| Formula | Symmetry | Theory | Formation energy ΔEcp relative to the most competing phases [meV atom⁻¹] |
|---|---|---|---|
| orthorhombic ZnGeN2 (zinc germanium nitride) | No. 26 | HSE06 | 27 |